First-principles data

[transition-state theory on r2SCAN+rVV10] methylated amorphous SiO2 (a model of SiOCH), with 2.8 Si-CH3 and 1.4 OH per nm², carrying the product of O-H* + Ru(tmm)(CO)3 → O-Ru(CO)3(tmm·H)*, H2 adsorbed, 1.45 nm² cell (remark: not checked against measurements; one patch of a glass that a learned potential made; the precursor's own reaction is doubtful; the slab may have a lower form): log10 of the desorption prefactor of the molecularly adsorbed species in s⁻¹ at 250 °C = 12.6, 150 °C rate constant for desorption as the intact molecule, as log10(k/s⁻¹) = 12.9, 250 °C rate constant for desorption as the intact molecule, as log10(k/s⁻¹) = 12.9, 350 °C rate constant for desorption as the intact molecule, as log10(k/s⁻¹) = 12.8, 450 °C rate constant for desorption as the intact molecule, as log10(k/s⁻¹) = 12.8
[transition-state theory on r2SCAN+rVV10] clean TiN (100) facet, H2 adsorbed on a full inhibitor layer of hexamethyldisilazane (bound by SiMe3(NHSiMe3) → Si2C6H18N* + ½ H2; 1.7 per nm²), in-plane cell area 1.78 nm² (remark: this method missed its lab check on layers' densities and losses): log10 of the desorption prefactor of the molecularly adsorbed species in s⁻¹ at 250 °C = 11.2, 150 °C rate constant for desorption as the intact molecule, as log10(k/s⁻¹) = 11.8, 250 °C rate constant for desorption as the intact molecule, as log10(k/s⁻¹) = 11.7, 350 °C rate constant for desorption as the intact molecule, as log10(k/s⁻¹) = 11.6, 450 °C rate constant for desorption as the intact molecule, as log10(k/s⁻¹) = 11.5